Mo(NtBu)2(NMe2)2 adsorbed on W(110), with half a layer of O in threefold hollows (2×1) (coverage 0.59 per nm², intact) was studied in rev-vdW-DF2, where its shortest bond from adsorbate N to surface W equals 2.34 angstrom.